Computed values

crystal; theory; result; experimental value
shandite-type Co3Sn2S2; vdW-DF3-opt2; "lattice constant a 5.348 Å; lattice constant c 13.060 Å"; a = 5.369, c = 13.175 Å (rhombohedral, 298 K)
spinel HgCr2S4; B3LYP; net moment 0.86 μB per atom; saturation moment per atom 0.78 μB (spinel, in a saturating field, metamagnetic, spiral order in zero field)